Simulation summary

Rh5Ni, (110) slab, approximately 8 Å thick, {100} in cubic notation / GGA-PBEsol / unit-cell parameter a 3.768 Å / length of lattice vector b 11.00 Å / average nearest-neighbour interatomic distance 2.552 Å / distance between the outermost atomic planes 5.560 Å
Ge2MgSb7Te14 (space group No. 156), middle dopant–dopant configuration / r²SCAN+rVV10 / unit-cell parameter a 8.475 Å / lattice parameter c 23.89 Å / minimum distance between the two magnesium atoms 6.429 Å
Mo2VReS8 (space group No. 8), N_S (site 6 of 8), substituted fraction x = 1/16 / r²SCAN+D3(BJ) / unit-cell parameter a 24.60 Å / length of lattice vector b 3.138 Å / lattice parameter c 5.430 Å / avg. dopant–NN distance (3 neighbors) 2.015 Å / atomic volume change ΔΩ/Ω_0 -1.522 %
PtPdGe (space group No. 129) / r²SCAN / unit-cell parameter a 3.808 Å / lattice parameter c 6.410 Å / theoretical density 13.37 g/cm3 / average nearest-neighbour interatomic distance 2.441 Å / average nearest-neighbor distance around Pd (CN = 12) 2.749 Å
K2NaI3 (space group No. 71) / HSE / unit-cell parameter a 4.862 Å / length of lattice vector b 6.992 Å / lattice parameter c 14.73 Å / theoretical density 3.195 g/cm3 / average nearest-neighbour interatomic distance 3.396 Å / minimum nearest-neighbour distance 3.307 Å
InAlAs2 (space group P3m1), Si substituting for Al, 1 in 9 / r²SCAN / unit-cell parameter a 4.162 Å / lattice parameter c 6.837 Å / avg. dopant–NN distance (4 neighbors) 2.461 Å / atomic volume change ΔΩ/Ω_0 0.386 %
ordered RuGe0.5Sn0.5 (space group No. 123) / r²SCAN / unit-cell parameter a 3.092 Å / lattice parameter c 6.306 Å
ZrSnS2Se2 (space group P-1) / r²SCAN+D3(BJ) / unit-cell parameter a 3.729 Å / length of lattice vector b 6.560 Å / lattice parameter c 12.65 Å
O1-NiO2 (space group P-3m1), Si substituting for Ni, 1 in 9 / r²SCAN+D3(BJ) / unit-cell parameter a 2.759 Å / avg. dopant–NN distance (6 neighbors) 1.789 Å / atomic volume change ΔΩ/Ω_0 -0.278 %
FeIr2Ga4 (space group No. 12) / GGA-PBEsol / unit-cell parameter a 7.292 Å / length of lattice vector b 4.199 Å / lattice parameter c 7.105 Å / theoretical density 11.69 g/cm3 / average nearest-neighbour interatomic distance 2.513 Å / average nearest-neighbor distance around Fe (CN = 14) 2.734 Å
NbWMn4 (space group No. 216), Zr_W, substituted fraction x = 1/4 / GGA-PBEsol / unit-cell parameter a 6.709 Å / avg. dopant–NN distance (16 neighbors) 2.857 Å / atomic volume change ΔΩ/Ω_0 1.797 %
ordered W0.75Mo0.25Se2 (space group No. 187) / r²SCAN+D3(BJ) / unit-cell parameter a 3.300 Å / lattice parameter c 26.11 Å